[r2SCAN] In3AlP2Sb2 (Fmm2): lattice constant a = 8.618 Å, lattice constant b = 8.690 Å, lattice constant c = 12.26 Å, density = 4.899 g/cm³, mean distance to the nearest neighbour = 2.547 Å